First-principles data

DFT (r2SCAN) gives orthorhombic TiVW₁₄ (Cmmm, No. 65) a width of hyperbolic range of 0.00 eV and a mean interband ε2 from 800 to 2500 nm of 35.

DFT (r2SCAN) gives monoclinic Ni₃Sb₂Se₂ (C2/m, No. 12) a width of hyperbolic range of 0.00 eV and a mean interband ε2 from 800 to 2500 nm of 36.

r2SCAN+rVV10 gives monoclinic Y₆Ge₂Te₃S (C2/m, No. 12) a width of hyperbolic range of 0.13 eV and a mean interband ε2 from 800 to 2500 nm of 4.8.

r2SCAN+rVV10 gives tetragonal SrBi (P4/mmm, No. 123) a width of hyperbolic range of 0.48 eV and a mean interband ε2 from 800 to 2500 nm of 3.3.

DFT (r2SCAN) gives orthorhombic La₄Rh₃Si (Pmm2, No. 25) a width of hyperbolic range of 0.00 eV and a mean interband ε2 from 800 to 2500 nm of 36.

DFT (r2SCAN) gives tetragonal HoNi₄As₂ (P4₂/mnm, No. 136) a width of hyperbolic range of 0.00 eV and a mean interband ε2 from 800 to 2500 nm of 40.

DFT (r2SCAN) gives CaRhGe3 (Cmmm) a width of hyperbolic range of 0.00 eV and a mean interband ε2 from 800 to 2500 nm of 29.

DFT (r2SCAN) gives tetragonal Y₂Ni₄SnGe₃ (P4̄m2, No. 115) a width of hyperbolic range of 0.00 eV and a mean interband ε2 from 800 to 2500 nm of 25.

DFT (r2SCAN) predicts that Ru2PdZn9 (P4/mmm) has a width of hyperbolic range of 0.00 eV and a mean interband ε2 from 800 to 2500 nm of 37.

DFT (r2SCAN) gives tetragonal Y₄CoAg₃ (P4/mmm, No. 123) a width of hyperbolic range of 0.00 eV and a mean interband ε2 from 800 to 2500 nm of 26.

DFT (r2SCAN) predicts that orthorhombic PtCuSi (Pnma, No. 62) has a width of hyperbolic range of 0.00 eV and a mean interband ε2 from 800 to 2500 nm of 32.

DFT (r2SCAN) predicts that monoclinic Zr₈C₃N₂ (C2/m, No. 12) has a width of hyperbolic range of 0.00 eV and a mean interband ε2 from 800 to 2500 nm of 28.

DFT (r2SCAN) gives orthorhombic Sr₂Pd₅Ga₃ (Ibam, No. 72) a width of hyperbolic range of 0.00 eV and a mean interband ε2 from 800 to 2500 nm of 47.

DFT (r2SCAN) predicts that HfCo5B2 (Immm) has a width of hyperbolic range of 0.00 eV and a mean interband ε2 from 800 to 2500 nm of 51.

DFT (r2SCAN) predicts that orthorhombic AuSn₅ (Cmmm, No. 65) has a width of hyperbolic range of 0.00 eV and a mean interband ε2 from 800 to 2500 nm of 75.

DFT (r2SCAN) gives hexagonal Hf₄CuInN₂ (P6̄m2, No. 187) a width of hyperbolic range of 0.00 eV and a mean interband ε2 from 800 to 2500 nm of 32.

DFT (r2SCAN) predicts that Mg2InSn2 (Cmmm) has a width of hyperbolic range of 0.24 eV and a mean interband ε2 from 800 to 2500 nm of 27.

DFT (r2SCAN) gives Pt3AuB (C2/m) a width of hyperbolic range of 0.00 eV and a mean interband ε2 from 800 to 2500 nm of 38.

DFT (r2SCAN) predicts that WPd4Au (Pmmm) has a width of hyperbolic range of 0.00 eV and a mean interband ε2 from 800 to 2500 nm of 46.

r2SCAN+rVV10 predicts that Sr4Ni3Bi8 (P-4m2) has a width of hyperbolic range of 0.00 eV and a mean interband ε2 from 800 to 2500 nm of 20.

DFT (r2SCAN) predicts that PdPtIn2 (P4/mmm) has a width of hyperbolic range of 0.00 eV and a mean interband ε2 from 800 to 2500 nm of 8.5.

DFT (r2SCAN) gives tetragonal SrPd₄As₃ (P4/mmm, No. 123) a width of hyperbolic range of 0.00 eV and a mean interband ε2 from 800 to 2500 nm of 23.

DFT (r2SCAN) gives Gd3Ni2 (C2/m) a width of hyperbolic range of 0.00 eV and a mean interband ε2 from 800 to 2500 nm of 36.

DFT (r2SCAN) gives Ni3Ge2 (R-3m) a width of hyperbolic range of 0.00 eV and a mean interband ε2 from 800 to 2500 nm of 48.